Computed values

We ran AM05 on Ag₄Al₃GaTe₈ (Cm) (uniaxial strain ε = -1.5% along [001]) and found that its density of states within about 0.4 eV of the Fermi energy is 0.096 states/eV per atom.
We ran LDA on Ce₂STeH₂ (P-3m1) and found that its E_form is -1.35 eV per atom.
We ran r2SCAN+rVV10 on GeZnO₂ (P4mm) and found that its E_form is -1.16 eV per atom.
We ran HSE06 on NiPt5Zn4 (P4/mmm) and found that its computed E_gap is 0.00 eV.
When hemusite (Cu₆SnMoS₈) ([110]–[001] shear strain: +3.6%) is calculated with SG4, the effective mass of electrons is 0.18 m_e.
We ran WC on Ir3CuAl4 (I4/mmm) (I4/mmm order with 42% unlike pairs) and found that its density of states within about 0.4 eV of the Fermi energy is 0.282 states/eV per atom.
We ran BEEF-vdW on Zr₄Ir₄FeCoNi₂Al₄ (I-42m) (under biaxial strain of +4.5% in the (001) plane) (remark: doubtful) and found that its maximum site-projected spin moment is 0.991 Bohr magnetons.
When Rb₃MnO₄ (I-42m) (under 0.5 GPa) is calculated with DD-r2SCANH, the maximum site-projected spin moment is 1.972 Bohr magnetons.
We ran MACE-MPA-0+D3(BJ) (machine-learned potential) on B2Al2P3Sb (Cm) and found that its lowest zone-center optical phonon frequency (negative if imaginary) is 104.9 cm⁻¹.
We ran HSE06 on La₂Ni₂SnSiAs₂ (P4mm) (under biaxial strain of +1% in the (001) plane) and found that its average volume per atom is 21.8 Å^3/atom.
When Ti₄Mn₃Fe (I4/mmm) is calculated with r2SCAN, the lattice parameter along the a axis is 4.184 angstrom, the lattice constant c is 23.64 angstrom, the calculated density is 6.616 g/cm³, the average distance from each atom to its closest neighbor is 2.557 angstrom, the shortest center-to-vertex distance in the Ti coordination polyhedron is 2.554 angstrom and the maximum distance from Ti to its first-shell neighbors is 2.572 angstrom.
When Ca₅PdAg₄ (P4/mmm) is calculated with r2SCAN+SOC, the computed E_gap is 0.00 eV.
We ran PBEsol on Pd₅AuBi (P4/mmm) and found that its bulk elastic modulus is 154 GPa.
When Pb2MoO4 (I4/mmm) is calculated with PET-MAD-S 1.6 (machine-learned potential), the average volume per atom is 14.4 Å^3/atom.
When Pb₄Bi₂O (I4/mmm) is calculated with vdW-DF, the density of states within about 0.2 eV of the Fermi energy is 0.221 states/eV per atom.
We ran PET-OMat-S (machine-learned potential) on K₄MgAsP (R3m) (remark: without LO-TO splitting) and found that its maximum zone-center phonon frequency (no LO-TO splitting) is 436 cm⁻¹.